Calculated properties

When Cmcm HfSi2(021) on Fd-3m PrPt2(110) is calculated with r2SCAN+rVV10, the work of separation is 3.35 J/m², the shortest distance across is 2.32 Å and the contact potential is 1.34 eV. We ran r2SCAN+rVV10 on an orthorhombic HfSi(210)/hexagonal Sr(0001) junction and found that its work of separation is 1.52 J/m², its shortest distance across is 2.97 Å and its contact potential is 1.38 eV.